Computed values

4H-silicon carbide, Os_{Si}, lowest-energy configuration for each charge state; DFT-HSE06 (remark: not checked against measurements); relaxation volume in charge state -1 with the Fermi level at the valence band maximum 6.7 Å³; relaxation volume in charge state -1 with the Fermi level at the conduction band minimum 6.4 Å³; linear strain dependence of the formation energy under in-plane biaxial tension on (001), defect charge -1, Fermi level pinned at the valence band edge -104 meV/%; ∂E_form/∂ε for [100] uniaxial loading with free lateral relaxation, tensile strain positive, charge -1, Fermi energy at the VBM -41 meV/%
rock-salt ZrN [Fm-3m], interstitial C, in the lowest form on its migration path; DFT-r2SCAN (remark: not checked against measurements); relaxation volume 11.2 Å³
InGaZnO4 [P2/m], Al on Zn's site next to a vacancy of In, with its cations ordered, in its lowest form at each charge; HSEsol (remark: not checked against measurements); relaxation volume in charge state -2 with the Fermi level at the valence band maximum -4.2 Å³; relaxation volume in charge state -2 with the Fermi level at the conduction band minimum -11.5 Å³; linear strain dependence of the formation energy under in-plane biaxial tension on (001), defect charge -2, Fermi level pinned at the valence band edge 40 meV/%; ∂E_form/∂ε for [100] uniaxial loading with free lateral relaxation, tensile strain positive, charge -2, Fermi energy at the VBM 33 meV/%
CoSi2 (cobalt disilicide) [Fm-3m], Ag_{Si}; DFT-r2SCAN; point-defect relaxation volume from a 192-site supercell calculation 8.0 Å³; separation between the defect atom and its nearest Co neighbour 2.41 Å; Bader charge of the Ag defect atom -0.12 e
Ru (ruthenium) [P63/mmc], migration of the F interstitial, highest-lying saddle-point configuration for fluorine migration in the [001] direction, 3-fold coordinated by ruthenium; DFT-r2SCAN (remark: rough, from a coarse k-mesh); relaxation volume 13.1 Å³
wurtzite aluminum nitride, Ge_{N}, lowest-energy configuration for each charge state; DD-r²SCAN (remark: not checked against measurements); relaxation volume in charge state -1 with the Fermi level at the valence band maximum 19.9 Å³; relaxation volume in charge state -1 with the Fermi level at the conduction band minimum 12.9 Å³; linear strain dependence of the formation energy under in-plane biaxial tension on (001), defect charge -1, Fermi level pinned at the valence band edge -535 meV/%; ∂E_form/∂ε for [100] uniaxial loading with free lateral relaxation, tensile strain positive, charge -1, Fermi energy at the VBM -191 meV/%
NiSi2 (nickel disilicide) [Fm-3m], Mn_{Ni}; DFT-r2SCAN (remark: not checked against measurements); relaxation volume -5.1 Å³; rate of change of formation energy with (001) in-plane biaxial tensile strain 31 meV/%; formation energy change per unit tensile strain under [100] uniaxial stress 9 meV/%
wurtzite gallium nitride [P63mc], V_{N}–As_{N}, lowest-energy configuration for each charge state; DFT-HSE06 (remark: not checked against measurements); defect relaxation volume for q = 0 14.8 Å³; biaxial strain coefficient of the formation energy, (001) plane, tensile strain positive, charge state q = 0 -245 meV/%; dE_f/dε for uniaxial stress ∥ [100] (ε > 0 in tension, q = 0, min. over orientations) -110 meV/%; dE_f/dε for uniaxial stress ∥ [100] (ε > 0 in tension, q = 0, max. over orientations) -29 meV/%
NbAl3 (niobium trialuminide) [I4/mmm], bound F–vacancy pair, with the vacancy on the Nb site,, nearest neighbors of F: 2 Al; DFT-r2SCAN (remark: rough, from a coarse k-mesh); relaxation volume 2.3 Å³
α-Al2O3 [R-3c], N on O's site next to a vacancy of O, in its lowest form at each charge; DD-r²SCAN (remark: not checked against measurements); defect relaxation volume for q = 0 2.6 Å³
Ge (germanium) [Fd-3m], substitutional Hf solute on the Ge site at a coherent (111) twin boundary, in the q = 0 charge state; r²SCAN (VASP); V_rel (far from the fault) 14.2 Å³
NiAl (nickel monoaluminide) [Pm-3m], Ar_{Al}; DFT-r2SCAN; point-defect relaxation volume from a 216-site supercell calculation 12.4 Å³; separation between the defect atom and its nearest Ni neighbour 2.65 Å; Bader charge of the Ar defect atom -0.20 e
MgO [Fm-3m], interstitial Ni, in the lowest form on its migration path; DFT-HSE06 (remark: not checked against measurements); defect relaxation volume for q = 0 23.3 Å³
HfZrO4 [Pc], F on O's site next to a vacancy of Hf, an ordered alloy, in its lowest form at each charge; DFT-r2SCAN (remark: not checked against measurements); relaxation volume in charge state -3 with the Fermi level at the valence band maximum 7.0 Å³; relaxation volume in charge state -3 with the Fermi level at the conduction band minimum 0.8 Å³; linear strain dependence of the formation energy under in-plane biaxial tension on (001), defect charge -3, Fermi level pinned at the valence band edge -61 meV/%; ∂E_form/∂ε for [100] uniaxial loading with free lateral relaxation, tensile strain positive, charge -3, Fermi energy at the VBM 32 meV/%
diamond cubic Si [Fd-3m], Pt on Si's site, in its lowest form at each charge; DFT-HSE06 (remark: the spin is unsure); defect relaxation volume for q = 0 -2.1 Å³; (dE_f/dε_∥)_min over orientations, (001) biaxial strain, tension positive, q = 0 -65 meV/%; maximum dE_f/dε over defect orientations for biaxial tensile strain in the (001) plane, charge state 0 166 meV/%; dE_f/dε for uniaxial stress ∥ [110] (ε > 0 in tension, q = 0, min. over orientations) -71 meV/%; dE_f/dε for uniaxial stress ∥ [110] (ε > 0 in tension, q = 0, max. over orientations) 78 meV/%
Ta (tantalum) [Im-3m], Co_{Ta}; DFT-PBEsol (remark: this method missed its lab check); relaxation volume -7.7 Å³; rate of change of formation energy with (110) in-plane biaxial tensile strain 96 meV/%; formation energy change per unit tensile strain under [100] uniaxial stress 26 meV/%